Simulation summary

MnCsO6At [P312]; DFT (PBEsol) (remark: doubtful: the moment doesn't fit the electron count, so bands are partly filled on this k-mesh); largest spin moment on one atom 2.417 μB
BiTlNaRb, (11-20) film, ≈11-Å-thick layer with the outermost Na substituted by K, indices in the ordered crystal's lattice basis; hybrid DFT (HSE06); calculated smallest direct gap 1.120 eV
PtNiLa2O6 [C2/m], Fe on the Ni site, 1 of 4 replaced; DFT (r2SCAN) (remark: not the ground state); lattice constant a 9.731 Å; lattice constant b 5.523 Å; lattice constant c 5.668 Å; mean distance from the doped site to its 6 nearest neighbours 2.020 Å; change in volume per atom 0.500 %
CuCaO2 [P4/mmm], neutral F interstitial defect, relative to the pure elements, supercell of 32 atoms; SevenNet-0 (machine-learned potential); formation energy -1.5 eV
Al4Cu3Ir4Mo [C2], (100) face, slab thickness = 4.1 Å; vdW-DF; work function 4.4 eV
GaInYLa [P4mm]; DFT (r2SCAN); lattice constant a 3.742 Å; lattice constant c 7.620 Å
Ga2Co3Ge2 [Immm], (100) face, slab thickness = 5.8 Å; DFT (PBEsol); surface energy 1.4 J/m2
InPt7 [Fm-3m], Hg on the In site, 1 of 4 replaced; PET-OMAD-S (machine-learned potential); substitution energy 1.4 eV
In7P6Sb [R3m], neutral interstitial Sb, relative to the pure elements, supercell of 42 atoms; vdW-DF (remark: doubtful: it includes the strain energy of another functional's geometry); formation energy 3.5 eV
V3Ir [Fm-3m]; DFT (PBEsol); formation energy -0.4 eV/atom
Zr2InAl [I-4m2], (100) surface, 4.1 Å film; DFT (r2SCAN); surface energy 1.6 J/m2
La5Si3O [P6_3/mcm], N on the O site, 1 of 4 replaced; DFT (PBEsol); density of states within about 0.4 eV of the Fermi level 0.690 states/eV per atom
Rh2MgCa2 [P4/mbm], (100) face, slab thickness = 13.9 Å; r²SCAN+rVV10 (remark: doubtful: it includes the strain energy of another functional's geometry); surface energy 1.3 J/m2
InTl5S4 [C2/m], sheet, 2-layer; HSEsol; ionization potential 4.9 eV
TaCr3Cu2S8 [P2/m], Ti on the Cr site (site 2 of 2), 1 of 6 replaced; DFT (r2SCAN) (remark: not the ground state); density of states within about 0.4 eV of the Fermi level 0.197 states/eV per atom; spin polarisation near the Fermi level -66.16 %; net spin moment of the cell 14 μB; largest spin moment on one atom 2.866 μB
FeSeS [P2_1/c], (010) face, slab thickness = 5.5 Å; hybrid DFT (HSE06) (remark: doubtful: the k-points may have missed a band edge, or a crossing of bands); ionization potential 5.7 eV
PdY2Ge [P2_1/m], (001) face, slab thickness = 14.5 Å; hybrid DFT (HSE06) (remark: doubtful: it includes the strain energy of another functional's geometry); surface energy 1.3 J/m2
LiCN4H2O, Si on the C site in a sheet, 1 of 4 replaced; vdW-DF3-opt2 (remark: doubtful); electron affinity 2.2 eV
wurtzite BeO [P63mc]; PBEsol+D3(BJ); onset of strong absorption (10 per μm) 7.747 eV; reflectance at 589 nm 7.621 %; refractive index at 589 nm 1.763; extinction coefficient at 589 nm 0.000; refractive index at 193 nm 1.951; extinction coefficient at 193 nm 0.000 [measured: refractive index = 1.71 (average index)]
Mo2CrC2 [C2/m]; r²SCAN+SOC; calculated band gap 0.0 eV
ringwoodite (Mg2SiO4), Ge on the Mg site, 1 of 8 replaced; RS-DDH; calculated widest gap near the Fermi level 4.359 eV; calculated gap between filled and empty levels 4.359 eV [measured: undoped Mg2SiO4 (forsterite, Pnma): band gap = 8.8 eV]
AgAsS [Pnma], (001) face, slab thickness = 5.9 Å; DFT (r2SCAN); mean distance to the nearest neighbour 2.220 Å; distance between the film's outermost nuclei 4.276 Å; shortest distance between two atoms 2.120 Å
Ta4Nb3V [P4/mmm], Pb substituting for Nb (14-fold site), 1 in 12; r²SCAN+SOC; density of states within about 0.4 eV of the Fermi level 1.200 states/eV per atom
Al2TiSr3O9 [P-3m1], Sn on the Al site, 1 of 6 replaced; hybrid DFT (HSE06); density of states within about 0.4 eV of the Fermi level 0.374 states/eV per atom
orthorhombic GaLaO3 [Pnma], Al on the Ga site, 12.5% Al-doped; hybrid DFT (HSE06); lattice constant a 5.482 Å; lattice constant b 7.751 Å; lattice constant c 5.494 Å; mean distance from the doped site to its 6 nearest neighbours 1.925 Å; change in volume per atom -1.056 %
Cd2HgSe3 [I-4m2], As substituting for Se (next to 4 Cd), 1 in 15; DFT (PBEsol); calculated gap between filled and empty levels 0.000 eV
Pd3AuZn [C2/c], (001) surface, 6.8 Å film; DFT (r2SCAN); surface energy 1.3 J/m2
Mo2WZrS8 [P-6m2], Re on the Mo site, 1 of 6 replaced; DFT (PBEsol) (remark: doubtful: it includes the strain energy of another functional's geometry); substitution energy 1.5 eV
CrBa2F6 [Cmce]; PET-OMat-S (machine-learned potential); volume 17 Å³/atom
PdPt5V4 [P4/mmm]; mBEEF; density of states within about 0.4 eV of the Fermi level 0.689 states/eV per atom
IrTa3 [Pm-3n]; DFT (r2SCAN); density of states within about 0.4 eV of the Fermi level 0.498 states/eV per atom
Sr4BiTe2Br [I4/mmm], (100) surface, 16.4 Å film; hybrid DFT (HSE06); calculated band gap 1.7 eV